Computed values

crystal & space group & system & theory & result \\
\hline
IrNd$_2$K$_2$O$_7$ & R-3c, No. 167 & - & r2SCAN and HSE06 & static dielectric constant 14.8 \\
ordered ZnTe$_{0.2}$Se$_{0.8}$ & I-4m2, No. 119 & evaluated at temperature T = 300 K & DFT (r2SCAN) & third- to second-order force ratio F$_3$/F$_2$ in percent at classical thermal displacements 21; Γ$_{4ph}$ as a percentage of Γ$_{total}$ for heat-carrying phonons 16; percentage contribution of tunneling to thermal conductivity 1 \\
NbSiO4 & I41/amd & at 600 K & DFT (r2SCAN) & third- to second-order force ratio F$_3$/F$_2$ in percent at classical thermal displacements 16; Γ$_{4ph}$ as a percentage of Γ$_{total}$ for heat-carrying phonons 10; percentage contribution of tunneling to thermal conductivity 6 \\
Ba$_2$MnB$_2$O$_6$ & C2/m, No. 12 & - & hybrid DFT (HSE06) & electronic part of the relative permittivity (ε$_{el}$) 3.30; refractive index 1.82; birefringence 0.108; below-gap reflectance 0.084; optical polarizability 14.8 Å³ per formula unit \\